Computed values

| crystal | space group | system | theory | remark | result |
|---|---|---|---|---|---|
| α-As2Te3 | C2/m, no. 12 | P_{Te} defect, on the 4i site with 3 As neighbours at a mean 2.80 Å, in the growth that favours it most, with chemical potentials relative to the elements of 0 eV for P and -0.01 eV for Te | r2SCAN+rVV10 with HSE06 band edges | not converged with the cell's size; not checked against measurements | formation energy with Fermi level at valence band top (charge +1) 1.44 eV |
| alpha-quartz SiO2 | - | K_{i} defect, in the growth that favours it most, with chemical potentials relative to the elements of -1.09 eV for K | r2SCAN with HSE06 band edges | a lower state may be missing; not checked against measurements | formation energy with Fermi level at valence band top (charge +1) -2.88 eV; formation energy with Fermi level in mid gap 1.02 eV |
| ordered Sc0.125Al0.875N | Cm, no. 8 | Re_{Sc} defect, an ordered alloy, with the pure elements as reservoirs | hybrid DFT (HSE06) | a hybrid suits this metal reservoir poorly; not checked against measurements | formation energy with Fermi level at valence band top (charge 0) 6.86 eV; formation energy with Fermi level at valence band top (charge -1) 11.33 eV; formation energy with Fermi level at valence band top (charge -2) 16.14 eV |
| rhombohedral YOF | - | C_{Y} defect, in the growth that favours it most, with chemical potentials relative to the elements of 0 eV for C and -6.25 eV for Y | r2SCAN with HSE06 band edges | not checked against measurements | formation energy with Fermi level at valence band top (charge +1) -0.35 eV; formation energy with Fermi level at valence band top (charge 0) 4.50 eV; formation energy with Fermi level at valence band top (charge -1) 8.41 eV; formation energy with Fermi level at valence band top (charge -2) 13.56 eV; formation energy with Fermi level in mid gap 2.97 eV |
| alpha-Al2O3 | R-3c | Ag on Al's site, in the growth that favours it most, with chemical potentials relative to the elements of 0 eV for Ag and -6.62 eV for Al | r2SCAN with HSE06 band edges | not checked against measurements | formation energy with Fermi level at valence band top (charge +2) 0.40 eV; formation energy with Fermi level at valence band top (charge +1) 1.57 eV; formation energy with Fermi level at valence band top (charge 0) 3.35 eV; formation energy with Fermi level at valence band top (charge -1) 6.64 eV; formation energy with Fermi level at valence band top (charge -2) 10.70 eV; formation energy with Fermi level in mid gap 2.59 eV |
| trigonal Te | P3_121, no. 152 | O_{i} defect, in the growth that favours it most, with chemical potentials relative to the elements of -1.68 eV for O | r2SCAN+rVV10 with HSE06 band edges | an unsure finite-size correction; a lower state may be missing; the defect may not keep this charge in a larger cell; not checked against measurements | formation energy with Fermi level at valence band top (charge -1) 2.27 eV |
| YAG (Y3Al5O12) | Ia-3d | Ga on Al's site, on the 24d site with 4 O neighbours at a mean 1.77 Å, in the growth that favours it most, with chemical potentials relative to the elements of -0.05 eV for Ga and -3.03 eV for Al | r2SCAN with HSE06 band edges | not checked against measurements | formation energy with Fermi level at valence band top (charge 0) 0.00 eV; formation energy with Fermi level at valence band top (charge -2) 13.32 eV; formation energy with Fermi level in mid gap 0.00 eV |
| ordered Ge0.25Si0.75 | P-4m2, no. 115 | Sr_{Si} defect, an ordered alloy, on the 2g site with 2 Si + 2 Ge neighbours at a mean 2.38 Å, in the growth that favours it most, with chemical potentials relative to the elements of -1.68 eV for Sr and 0 eV for Si | r2SCAN with HSE06 band edges | not converged with the cell's size; not checked against measurements | formation energy with Fermi level at valence band top (charge 0) 4.59 eV; formation energy with Fermi level at valence band top (charge -1) 5.29 eV; formation energy with Fermi level at valence band top (charge -2) 6.21 eV; formation energy with Fermi level in mid gap 4.59 eV |
| alpha-SnO | P4/nmm, no. 129 | As_{O} defect, in the growth that favours it most, with chemical potentials relative to the elements of -0.2 eV for As and -2.93 eV for O | r2SCAN+rVV10 with HSE06 band edges | an unsure finite-size correction; not converged with the cell's size; not checked against measurements | formation energy with Fermi level at valence band top (charge -1) 2.76 eV; formation energy with Fermi level in mid gap 2.62 eV |
| polar orthorhombic ZrO2 | - | Mn_{Zr} defect, in the growth that favours it most, with chemical potentials relative to the elements of -2.88 eV for Mn and -7.88 eV for Zr | r2SCAN with HSE06 band edges | a lower state may be missing; not checked against measurements | formation energy with Fermi level at valence band top (charge +3) 0.15 eV |
| Si2CN4 | Aea2 | interstitial Li, with chemical potentials relative to the elements of -1.95 eV for Li | r2SCAN with HSE06 band edges | a lower state may be missing; the host itself is unstable; the chemical potentials are unsure; not checked against measurements | formation energy with Fermi level at valence band top (charge +1) -1.87 eV; formation energy with Fermi level in mid gap 1.01 eV |
| ordered In0.125Al0.875N | Cm, no. 8 | Mg_{i} defect, an ordered alloy, with chemical potentials relative to the elements of -1.4 eV for Mg | r2SCAN with HSE06 band edges | a lower state may be missing; not checked against measurements | formation energy with Fermi level at valence band top (charge +2) -0.66 eV; formation energy with Fermi level in mid gap 3.87 eV |